Computed values

Fe_Sn in cassiterite (SnO2) (charge +1, spin 3/2, about D2h symmetry, nucleus: Sn with 6 O at 2.05 to 2.15 Å, 3.72 Å from the atom with the most spin, mean of 4 alike) was studied in HSE06 (remark: the ground state is unsure; the isotropic part lacks core polarization), where its tin-119 hyperfine tensor eigenvalue with the smallest absolute value equals -30.5 MHz, its intermediate-magnitude principal component of the tin-119 hyperfine interaction equals -30.9 MHz and its principal ¹¹⁹Sn hyperfine coupling constant of largest magnitude equals -33.1 MHz.